DFT results

## a-Hf₃₂.₃Si₂.₈O₅₄.₅N₁₀.₄
r²SCAN+rVV10 results
remark: a learned potential made the glass
mean Born charge of Hf: 4.94 e
mean Born charge of N: -3.09 e
mean Born charge of O: -2.52 e
mean Born charge of Si: 3.58 e

## amorphous germanium-arsenic-sulfur (35 at.% Ge, 30 at.% As and 35 at.% S)
r²SCAN+rVV10 results
remark: a learned potential made the glass
mean Born charge of As: -0.10 e
mean Born charge of Ge: 1.97 e
mean Born charge of S: -1.92 e

## amorphous silicon-tellurium (47 at.% Si and 53 at.% Te)
r²SCAN+rVV10 results
remark: a learned potential made the glass
mean Born charge of Si: 1.20 e
mean Born charge of Te: -1.06 e

## a-Nb-Ti-Ta-Te-O (cation ratio Nb:Ti:Ta:Te = 19:12:6:63)
r²SCAN+rVV10 results
remark: a learned potential made the glass
mean Born charge of Nb: 6.85 e
mean Born charge of O: -2.41 e
mean Born charge of Ta: 6.51 e
mean Born charge of Te: 4.52 e
mean Born charge of Ti: 5.37 e

## a-La-Ti-Ta-O (cation ratio La:Ti:Ta = 40:32:28)
r²SCAN+rVV10 results
remark: a learned potential made the glass
mean Born charge of La: 4.36 e
mean Born charge of O: -2.49 e
mean Born charge of Ta: 5.78 e
mean Born charge of Ti: 4.57 e

## a-Ta-Ge-Ba-O (cation ratio Ta:Ge:Ba = 67:24:9)
r²SCAN+rVV10 results
remark: a learned potential made the glass
mean Born charge of Ba: 2.88 e
mean Born charge of Ge: 3.81 e
mean Born charge of O: -2.31 e
mean Born charge of Ta: 5.95 e

## a-Si₂₅.₉Ca₁₀.₉B₅O₃₄.₄N₂₃.₉
r²SCAN+rVV10 results
remark: a learned potential made the glass
mean Born charge of B: 2.05 e
mean Born charge of Ca: 2.41 e
mean Born charge of N: -2.19 e
mean Born charge of O: -1.88 e
mean Born charge of Si: 3.14 e

## amorphous La-doped Ta₂O₅ (12 cation % La)
r²SCAN+rVV10 results
remark: a learned potential made the glass
mean Born charge of La: 4.50 e
mean Born charge of O: -2.46 e
mean Born charge of Ta: 6.06 e

## an amorphous solid of 53.5% N, 46.5% Si by atoms, at 2.68 g/cm³
r²SCAN+rVV10 results
remark: a learned potential made the glass
mean Born charge of N: -2.58 e
mean Born charge of Si: 2.96 e

## a-Si₃₄B₁.₈O₅₁.₄N₁₂.₈
r²SCAN+rVV10 results
remark: a learned potential made the glass; the cells have voids
mean Born charge of B: 2.02 e
mean Born charge of N: -1.93 e
mean Born charge of O: -1.67 e
mean Born charge of Si: 3.14 e

## a-W-Pb-Te-O (cation ratio W:Pb:Te = 40:36:24)
r²SCAN+rVV10 results
remark: a learned potential made the glass
mean Born charge of O: -2.13 e
mean Born charge of Pb: 3.45 e
mean Born charge of Te: 4.13 e
mean Born charge of W: 5.27 e

## a-ITO (In:Sn = 62:38)
r²SCAN+rVV10 results
remark: a learned potential made the glass
mean Born charge of In: 3.33 e
mean Born charge of O: -2.13 e
mean Born charge of Sn: 4.03 e

## amorphous Ge23Se77
r²SCAN+rVV10 results
remark: a learned potential made the glass
mean Born charge of Ge: 2.36 e
mean Born charge of Se: -0.70 e

## a-Bi-Si-Nb-O (cation ratio Bi:Si:Nb = 69:16:15)
r²SCAN+rVV10 results
remark: a learned potential made the glass
mean Born charge of Bi: 3.98 e
mean Born charge of Nb: 5.75 e
mean Born charge of O: -2.42 e
mean Born charge of Si: 3.59 e

## a-Si₀.₁₀₈B₀.₃₁₁C₀.₅₈₁:H (26 at.% H, 2.093 g/cm3)
r²SCAN+rVV10 results
remark: a learned potential made the glass
mean Born charge of B: 1.33 e
mean Born charge of C: -1.11 e
mean Born charge of H: -0.08 e
mean Born charge of Si: 2.39 e

## amorphous germanium-tellurium-selenium (28 at.% Ge, 23 at.% Te and 49 at.% Se)
r²SCAN+rVV10 results
remark: a learned potential made the glass
mean Born charge of Ge: 2.42 e
mean Born charge of Se: -1.35 e
mean Born charge of Te: -0.07 e